{"formula": "TiPd2Sn", "case": "(100)-oriented film, t_film ≈ 8 Å, surface ∥ parent {110}_tet, Rh replacing the outermost Pd", "xc": "HSE06", "calculated band gap [eV]": 0.00}
{"formula": "YbF3 (ytterbium trifluoride)", "case": "(010)-oriented film, approximately 10 Å thick", "xc": "r²SCAN", "remark": "4f levels left out", "ionization energy [eV]": 9.72}
{"formula": "hexagonal Hf3N(11-20) surface", "sg": "#182", "case": "thickness t = 5.5 Å", "xc": "PBEsol", "calculated band gap [eV]": 0.00}
{"formula": "AsS2", "case": "V_S[0] center (next to 1 S) in a sheet, supercell of 30 atoms", "xc": "vdW-DF2", "electron affinity [eV]": 4.11}
{"formula": "triclinic KSO4", "sg": "#2", "case": "V_O[0] center (site 3 of 4), supercell of 24 atoms", "xc": "LDA", "calculated widest gap near the Fermi level [eV]": 3.202, "calculated gap between filled and empty levels [eV]": 3.202}
{"formula": "hexagonal Sc2ZrO", "sg": "#194", "xc": "SevenNet-l3i5 (machine-learned potential)", "remark": "doubtful: it relaxed to a cell whose proportions differ from the given one's by over 8%", "bulk modulus [GPa]": 96}
{"formula": "tetragonal ordered MgIn0.75Ga0.25(110) surface", "sg": "#123", "case": "thickness t = 4.5 Å", "xc": "r²SCAN", "remark": "doubtful", "density of states within about 0.2 eV of the Fermi level [states/eV per atom]": 0.361}
{"formula": "orthorhombic ZrNbO4F", "sg": "#17", "case": "S_O center (next to 1 Nb), 1 in every 16 substituted", "xc": "r²SCAN", "lattice constant a [Å]": 4.270, "lattice constant b [Å]": 6.204, "lattice constant c [Å]": 7.258, "mean distance from the doped site to its nearest neighbour [Å]": 2.179, "change in volume per atom [%]": 3.015}